{"compound": "bare Ru(0001)", "system": "surface Ru atom (bonded to 9 Ru, and to I of the adsorbate; level with the adsorbate-free surface's top heavy atom; one of 3 alike) beside reacted HI (split into I (on Ru) and H (on Ru)), coverage 0.99 per nm²", "method": "RPBE ΔSCF on r2SCAN+rVV10 geometries", "remark": "its lab check passed, but had no case like this; other products may be lower", "Fermi-referenced Ru 3d5/2 XPS binding energy calibrated to a single measured peak [eV]": 279.71, "ΔBE(Ru 3d5/2) vs. the substrate peak [eV]": -0.28}